Crystal; Space group; System; Method; Remark; Surface energy [J/m2]
Pt8Ta; I4/mmm; (001)-oriented surface, 3.9 Å film; LDA; doubtful: it includes the strain energy of another functional's geometry; 2.84
Ta4GeSi; P4/mcc; (101) surface, 3.9 Å film; rev-vdW-DF2; doubtful: it includes the strain energy of another functional's geometry; 2.40
SnCdK2S4; I-42m; (100)-oriented surface, 15.4 Å film; HSE06; -; 0.19
AgYCaS3; P2_1/m; (100)-oriented surface, 21.9 Å film; mBEEF; doubtful: it includes the strain energy of another functional's geometry; 0.80
AlYSi2; P-3m1; (10-11)-oriented surface, 10.1 Å film; HSE06; doubtful: it includes the strain energy of another functional's geometry; 1.47
LaAu2Zn2; I4/mmm; (100) surface, 6.1 Å film; r²SCAN+SOC; doubtful: it includes the strain energy of another functional's geometry; 1.14
Al5W2; P4/mbm; (100)-oriented surface, 18.2 Å film; optB86b-vdW; doubtful: it includes the strain energy of another functional's geometry; 2.30
Sn2IrRhCa; P4/nmm; (100)-oriented surface, 8.8 Å film; vdW-DF3-opt1; doubtful: it includes the strain energy of another functional's geometry; 1.13
Au6Ca2Sb; P-3m1; (10-10)-oriented surface, 22.0 Å film; HSE06; doubtful: it includes the strain energy of another functional's geometry; 0.80
Pb5S2SeTe2; Imm2; (010)-oriented surface, 9.3 Å film; LDA; doubtful: it includes the strain energy of another functional's geometry; 0.29
ilmenite-type SnZnO3; R-3; (0001)-oriented surface, 14.0 Å film; r2SCAN; -; 0.56
Zn2RhBa; R3m; (11-20)-oriented surface, 4.4 Å film; HSE06; doubtful: it includes the strain energy of another functional's geometry; 0.61
Pt2Co5; C2/m; (001)-oriented surface, 17.1 Å film; HSE06; doubtful: it includes the strain energy of another functional's geometry; 1.52
AgNa2Cl3; I4/mmm; (001)-oriented surface, 8.3 Å film; PET-MAD-S 1.6 (machine-learned potential); -; 0.20
CuAu-type BiLi; -; (110)-oriented surface, 7.1 Å film; vdW-DF-C09; doubtful; 0.61
K2MnH6; Fm-3m; (110) surface, 5.7 Å film; PBEsol; -; 0.19
Cs2SbOF5; I4mm; (100)-oriented surface, 12.6 Å film; r²SCAN+D3(BJ); -; 0.20
NaHS; R3m; (11-20)-oriented surface, 19.9 Å film; LDA; doubtful: it includes the strain energy of another functional's geometry; 0.33
Ag2Au4Pd5; P-1; (010)-oriented surface, 14.5 Å film; PBEsol; -; 1.59
Y4AsTe3; I4/mmm; (100)-oriented surface, 15.0 Å film; r2SCAN; -; 0.44
Zr5AlPb2; I4/mcm; (101) surface, 7.4 Å film; HSE06; doubtful: it includes the strain energy of another functional's geometry; 1.62
BiSO3F; P21/m; (010) surface, 14.2 Å film; PBEsol; -; 0.25
La3NOS2; C2/m; (110)-oriented surface, 7.8 Å film; HSE06; -; 1.04
GaIn2Te2Se; I4mm; (100)-oriented surface, 6.3 Å film; LDA; doubtful: it includes the strain energy of another functional's geometry; 0.46
SnPd4Mg5; P4/mmm; (110)-oriented surface, 6.6 Å film; r²SCAN+D3(BJ)-ATM; doubtful: it includes the strain energy of another functional's geometry; 1.26
Ti3WRu4; R-3m; (11-20) surface, 10.8 Å film; r2SCAN; -; 2.38
GaIn2Mg3; Cmmm; (010)-oriented surface, 20.4 Å film; r2SCAN; -; 0.67
Ni2PdTi2; P4/mbm; (100)-oriented surface, 10.1 Å film; PBEsol; -; 2.44
Mg3Ga; Pm-3m; (111) surface, 12.5 Å film; PBEsol+D3(BJ); doubtful: it includes the strain energy of another functional's geometry; 0.95
Ni5Mn; Cmmm; (010)-oriented surface, 10.5 Å film; MEAM (force field); -; 1.91
CuY2Mg2; Ibam; (010)-oriented surface, 13.5 Å film; LDA; doubtful: it includes the strain energy of another functional's geometry; 1.10
BiSnAu2; Pmmn; (100)-oriented surface, 6.6 Å film; HSE06; doubtful: it includes the strain energy of another functional's geometry; 0.61